Simulation summary

NiMoSb2 (P6_3/mmc, No. 194) by PBEsol -> ΔH_f -0.04 eV per atom
RbGaHf2O6 (P4/mmm, No. 123), +1.5% (110) biaxial strain by PBEsol (remark: doubtful) -> directionally averaged hole effective mass (harmonic mean) 1.846 m0